Calculations on La2AlCrS6 in P21/c, monoclinic with r²SCAN yield a per-atom electron population of the occupied S(3p) states of 4.7 and an occupied S 3p band centre relative to the VBM of -2.27 eV. With r²SCAN, we obtain for Ta4NiSi in P4/mcc, tetragonal a per-atom electron population of the occupied Ta(5d) states of 4.1, an occupied Ta 5d band centre relative to EF of -2.29 eV, a per-atom electron population of the occupied Ni(3d) states of 8.7, an occupied Ni 3d band centre relative to EF of -2.94 eV, a per-atom electron population of the occupied Si(3p) states of 3.0 and an occupied Si 3p band centre relative to EF of -4.33 eV.